Simulation summary

Task: estimate the r2SCAN+rVV10 result for a-(Al$_2$O$_3$)$_{0.307}$(HfO$_2$)$_{0.51}$(SiO$_2$)$_{0.183}$ (remark: a learned potential made the glass; this method failed its lab check; its conductivities tend to be low).
Answer: Allen-Feldman thermal conductivity at 300 K 0.891 W/(m K) and thermal diffusivity at 300 K 0.364 mm²/s

Task: estimate the r2SCAN+rVV10 result for amorphous Ti50Zr35Ta15 oxide (remark: a learned potential made the glass; this method failed its lab check; its conductivities tend to be low).
Answer: Allen-Feldman thermal conductivity at 300 K 1.02 W/(m K) and thermal diffusivity at 300 K 0.396 mm²/s

Q: What does r2SCAN+rVV10 give for amorphous Sn29In28Al25Zn18 oxide (remark: a learned potential made the glass; this method failed its lab check; its conductivities tend to be low)?
A: The Allen-Feldman thermal conductivity at 300 K is 0.803 W/(m K) and the thermal diffusivity at 300 K is 0.321 mm²/s.

Q: What does r2SCAN+rVV10 give for a-Si$_{0.78}$Al$_{0.22}$O$_{0.582}$N$_{0.872}$ (remark: a learned potential made the glass; this method failed its lab check; its conductivities tend to be low)?
A: The Allen-Feldman thermal conductivity at 300 K is 1.27 W/(m K) and the thermal diffusivity at 300 K is 0.611 mm²/s.

Q: What does r2SCAN+rVV10 give for a-Ge$_{43}$Si$_{24}$Se$_{33}$ (at.%) (remark: a learned potential made the glass; this method failed its lab check; its conductivities tend to be low)?
A: The Allen-Feldman thermal conductivity at 300 K is 0.252 W/(m K) and the thermal diffusivity at 300 K is 0.165 mm²/s.

Q: What does r2SCAN+rVV10 give for amorphous Si61Y39 oxynitride with 31% N (remark: a learned potential made the glass; this method failed its lab check; its conductivities tend to be low)?
A: The Allen-Feldman thermal conductivity at 300 K is 0.774 W/(m K) and the thermal diffusivity at 300 K is 0.372 mm²/s.

Task: estimate the r2SCAN+rVV10 result for a-(Al$_2$O$_3$)$_{0.667}$(SiO$_2$)$_{0.233}$(ZrO$_2$)$_{0.1}$ (remark: a learned potential made the glass; this method failed its lab check; its conductivities tend to be low).
Answer: Allen-Feldman thermal conductivity at 300 K 1.33 W/(m K) and thermal diffusivity at 300 K 0.556 mm²/s

Task: estimate the r2SCAN+rVV10 result for a-B$_{78}$H$_{22}$ (1.967 g/cc) (remark: a learned potential made the glass; the alloy has partly unmixed; this method failed its lab check; its conductivities tend to be low).
Answer: Allen-Feldman thermal conductivity at 300 K 1.03 W/(m K) and thermal diffusivity at 300 K 0.427 mm²/s

Q: What does r2SCAN+rVV10 give for amorphous Ge32Sb29Te29Se10 (remark: a learned potential made the glass; this method failed its lab check; its conductivities tend to be low)?
A: The Allen-Feldman thermal conductivity at 300 K is 0.163 W/(m K) and the thermal diffusivity at 300 K is 0.124 mm²/s.

Task: estimate the r2SCAN+rVV10 result for a-Ge$_{48}$Te$_{52}$ (at.%) (remark: a learned potential made the glass; this method failed its lab check; its conductivities tend to be low).
Answer: Allen-Feldman thermal conductivity at 300 K 0.177 W/(m K) and thermal diffusivity at 300 K 0.133 mm²/s

Task: estimate the r2SCAN+rVV10 result for amorphous Sn76Mg24 oxide (remark: a learned potential made the glass; this method failed its lab check; its conductivities tend to be low).
Answer: Allen-Feldman thermal conductivity at 300 K 0.832 W/(m K) and thermal diffusivity at 300 K 0.334 mm²/s

Task: estimate the r2SCAN+rVV10 result for amorphous In58Sn33Ga9 oxide (remark: a learned potential made the glass; this method failed its lab check; its conductivities tend to be low).
Answer: Allen-Feldman thermal conductivity at 300 K 0.788 W/(m K) and thermal diffusivity at 300 K 0.318 mm²/s

Q: What does r2SCAN+rVV10 give for a-Sb$_{17}$Te$_{83}$ (at.%) (remark: a learned potential made the glass; this method failed its lab check; its conductivities tend to be low)?
A: The Allen-Feldman thermal conductivity at 300 K is 0.153 W/(m K) and the thermal diffusivity at 300 K is 0.136 mm²/s.

Q: What does r2SCAN+rVV10 give for a-ZnO–SnO$_2$ (79 mol% ZnO, 21 mol% SnO$_2$) (remark: a learned potential made the glass; this method failed its lab check; its conductivities tend to be low)?
A: The Allen-Feldman thermal conductivity at 300 K is 0.778 W/(m K) and the thermal diffusivity at 300 K is 0.291 mm²/s.

Task: estimate the r2SCAN+rVV10 result for a-(Al$_2$O$_3$)$_{0.68}$(Y$_2$O$_3$)$_{0.32}$ (remark: a learned potential made the glass; this method failed its lab check; its conductivities tend to be low).
Answer: Allen-Feldman thermal conductivity at 300 K 1.06 W/(m K) and thermal diffusivity at 300 K 0.447 mm²/s

Q: What does r2SCAN+rVV10 give for amorphous Ge38Se54S8 (remark: a learned potential made the glass; this method failed its lab check; its conductivities tend to be low)?
A: The Allen-Feldman thermal conductivity at 300 K is 0.178 W/(m K) and the thermal diffusivity at 300 K is 0.131 mm²/s.

Task: estimate the r2SCAN+rVV10 result for a-In$_2$O$_3$–ZnO–SnO$_2$ (29.9 mol% In$_2$O$_3$, 45.5 mol% ZnO, 24.7 mol% SnO$_2$) (remark: a learned potential made the glass; this method failed its lab check; its conductivities tend to be low).
Answer: Allen-Feldman thermal conductivity at 300 K 0.803 W/(m K) and thermal diffusivity at 300 K 0.314 mm²/s

Q: What does r2SCAN+rVV10 give for amorphous Si61B28Al11 oxide (remark: a learned potential made the glass; the cells have voids; this method failed its lab check; its conductivities tend to be low)?
A: The Allen-Feldman thermal conductivity at 300 K is 0.821 W/(m K) and the thermal diffusivity at 300 K is 0.474 mm²/s.

Task: estimate the r2SCAN+rVV10 result for a-(ZrO$_2$)$_{0.71}$(Y$_2$O$_3$)$_{0.29}$ (remark: a learned potential made the glass; this method failed its lab check; its conductivities tend to be low).
Answer: Allen-Feldman thermal conductivity at 300 K 0.975 W/(m K) and thermal diffusivity at 300 K 0.401 mm²/s

Q: What does r2SCAN+rVV10 give for amorphous Si8Se78Te14 (remark: a learned potential made the glass; this method failed its lab check; its conductivities tend to be low)?
A: The Allen-Feldman thermal conductivity at 300 K is 0.129 W/(m K) and the thermal diffusivity at 300 K is 0.106 mm²/s.

Q: What does r2SCAN+rVV10 give for a-Ga$_{17}$Te$_{28}$Se$_{55}$ (at.%) (remark: a learned potential made the glass; this method failed its lab check; its conductivities tend to be low)?
A: The Allen-Feldman thermal conductivity at 300 K is 0.144 W/(m K) and the thermal diffusivity at 300 K is 0.111 mm²/s.

Task: estimate the r2SCAN+rVV10 result for amorphous In71Al22Zn7 oxide (remark: a learned potential made the glass; this method failed its lab check; its conductivities tend to be low).
Answer: Allen-Feldman thermal conductivity at 300 K 0.777 W/(m K) and thermal diffusivity at 300 K 0.310 mm²/s

Task: estimate the r2SCAN+rVV10 result for a-Ge$_{43}$Te$_{17}$S$_{40}$ (at.%) (remark: a learned potential made the glass; this method failed its lab check; its conductivities tend to be low).
Answer: Allen-Feldman thermal conductivity at 300 K 0.185 W/(m K) and thermal diffusivity at 300 K 0.131 mm²/s

Q: What does r2SCAN+rVV10 give for a-(ZnO)$_{0.465}$(In$_2$O$_3$)$_{0.163}$(HfO$_2$)$_{0.209}$(GeO$_2$)$_{0.163}$ (remark: a learned potential made the glass; this method failed its lab check; its conductivities tend to be low)?
A: The Allen-Feldman thermal conductivity at 300 K is 0.745 W/(m K) and the thermal diffusivity at 300 K is 0.289 mm²/s.

Q: What does r2SCAN+rVV10 give for amorphous Si76La18Al6 oxynitride with 59% N (remark: a learned potential made the glass; this method failed its lab check; its conductivities tend to be low)?
A: The Allen-Feldman thermal conductivity at 300 K is 0.884 W/(m K) and the thermal diffusivity at 300 K is 0.449 mm²/s.

Q: What does r2SCAN+rVV10 give for a-(SnO$_2$)$_{0.419}$(In$_2$O$_3$)$_{0.203}$(Ga$_2$O$_3$)$_{0.149}$(WO$_3$)$_{0.23}$ (remark: a learned potential made the glass; this method failed its lab check; its conductivities tend to be low)?
A: The Allen-Feldman thermal conductivity at 300 K is 0.688 W/(m K) and the thermal diffusivity at 300 K is 0.292 mm²/s.

Q: What does r2SCAN+rVV10 give for a-Hf$_{0.75}$Si$_{0.25}$O$_{0.8}$N$_{0.8}$ (remark: a learned potential made the glass; this method failed its lab check; its conductivities tend to be low)?
A: The Allen-Feldman thermal conductivity at 300 K is 0.722 W/(m K) and the thermal diffusivity at 300 K is 0.308 mm²/s.

Q: What does r2SCAN+rVV10 give for a-(HfO$_2$)$_{0.648}$(La$_2$O$_3$)$_{0.117}$(TiO$_2$)$_{0.235}$ (remark: a learned potential made the glass; this method failed its lab check; its conductivities tend to be low)?
A: The Allen-Feldman thermal conductivity at 300 K is 0.806 W/(m K) and the thermal diffusivity at 300 K is 0.331 mm²/s.

Q: What does r2SCAN+rVV10 give for a-Al$_{0.55}$Hf$_{0.45}$O$_{0.757}$N$_{0.645}$ (remark: a learned potential made the glass; this method failed its lab check; its conductivities tend to be low)?
A: The Allen-Feldman thermal conductivity at 300 K is 0.834 W/(m K) and the thermal diffusivity at 300 K is 0.346 mm²/s.

Task: estimate the r2SCAN+rVV10 result for a-(ZrO$_2$)$_{0.51}$(SiO$_2$)$_{0.35}$(HfO$_2$)$_{0.14}$ (remark: a learned potential made the glass; this method failed its lab check; its conductivities tend to be low).
Answer: Allen-Feldman thermal conductivity at 300 K 0.787 W/(m K) and thermal diffusivity at 300 K 0.349 mm²/s

Q: What does r2SCAN+rVV10 give for a-Ge$_{24}$Te$_{44}$S$_{32}$ (at.%) (remark: a learned potential made the glass; the alloy has partly unmixed; this method failed its lab check; its conductivities tend to be low)?
A: The Allen-Feldman thermal conductivity at 300 K is 0.133 W/(m K) and the thermal diffusivity at 300 K is 0.109 mm²/s.

Q: What does r2SCAN+rVV10 give for a-Ge$_{26}$S$_{74}$ (at.%) (remark: a learned potential made the glass; this method failed its lab check; its conductivities tend to be low)?
A: The Allen-Feldman thermal conductivity at 300 K is 0.184 W/(m K) and the thermal diffusivity at 300 K is 0.144 mm²/s.